| Compound | Space group | Functional | Result |
|---|---|---|---|
| TaPd4 | I4/m | PBEsol | magnetic moment 0.0 μ_B/atom |
| Au3SbS3 | R3c | r2SCAN+rVV10 | bulk modulus K 42 GPa |